Si0.5Ge0.5(100)-(2×1), with one H on each dimer atom, after adsorbing 13.1 O per nm², removal of one surface atom as GeH(g), 1.23 nm² cell | HSE06//r2SCAN+rVV10 (remark: not checked against measurements; a rebuilt layer, which a real surface needn't reach; an upper bound; one random arrangement of the alloy) | removal energy (at the easiest site found, with any ligands taken from the surface): 3.25 eV
H-terminated Si(111) (one H per top Si atom) with 7.8 H per nm² replaced by Cl, removal of one surface atom as SiCl(g), 1.15 nm^2 surface supercell | HSE06//r2SCAN+rVV10 (remark: not checked against measurements; an upper bound) | removal energy (at the easiest site found, with any ligands taken from the surface): 6.06 eV